DFT results

Al2GaP3 (space group Cmc21) by HSE06+D3(BJ) (remark: doubtful: it includes the strain energy of another functional's geometry) => energy of mixing from GaP and AlP in the P63mc structure 2.556 meV/atom
Al5GaP6 (space group P31m) by DFT-LDA (remark: doubtful: it includes the strain energy of another functional's geometry) => energy of mixing from GaP and AlP in the P63mc structure 1.509 meV/atom